First-principles data

one Pb atom on free-standing monolayer 1H-MoS2 with O in place of both S atoms of one column | HSE06+rVV10 on r2SCAN+rVV10 geometries (remark: not checked against measurements; assumes that the spin changes freely) | barrier to cross the sheet from its landing position: 5.84 eV
Pb adatom on free-standing graphene with a F-passivated six-atom pore (one ring missing), one F on each of the 6 rim atoms | HSE06+rVV10 on r2SCAN+rVV10 geometries (remark: not checked against measurements; a trap on the path costs more to leave) | barrier to cross the sheet from its landing position: 1.17 eV
lone Br atom on free-standing graphene with a 90°-rotated C-C bond (Stone-Wales defect) | rev-vdW-DF2 on r2SCAN+rVV10 geometries (remark: r2SCAN+rVV10 missed the one such barrier measured; bonds of the sheet break open; the atom probably desorbs more easily than it passes; partly strain, at r2SCAN+rVV10's lattice constant) | Ea for sheet penetration from the landing site: 7.32 eV
one O atom on free-standing graphene with a six-atom hole (one ring) whose 6 rim atoms are replaced by O | rev-vdW-DF2 on r2SCAN+rVV10 geometries (remark: r2SCAN+rVV10 missed the one such barrier measured; the top is that of leaving the landing site, not of the opening itself; assumes that the spin changes freely; changing places with one of the sheet's atoms may be far easier; partly strain, at r2SCAN+rVV10's lattice constant) | Ea for sheet penetration from the landing site: 3.37 eV